Computed values

With r2SCAN on HSE06 geometries, we obtain for a C-vacancy complex in diamond-cubic germanium (at the measured lattice, charge -1, spin 1/2, about Cs symmetry, nucleus: Ge with 4 Ge at 2.44 to 2.48 Å, 3.55 Å from the atom with the most spin) (remark: sensitive to the k-mesh; the isotropic part lacks core polarization) an isotropic component of the germanium-73 hyperfine tensor of -13.7 MHz and an anisotropic ⁷³Ge hyperfine coupling constant b (A∥ = a + 2b) of -2.70 MHz.